Calculated properties

Task: estimate the PBEsol result for manganese as a solute on the (100) face of cubic Cu (Fm3̄m) (surface: vicinal (9 1̄ 1) (no reconstruction), step-edge direction: [011], terrace width: 11.4 Å, coverage: 1 Mn per 7.6 Å of step, Mn site: terrace adatom).
Answer: z − z(unrelaxed terrace) 1.66 Å and shortest Mn-Cu interatomic distance 2.46 Å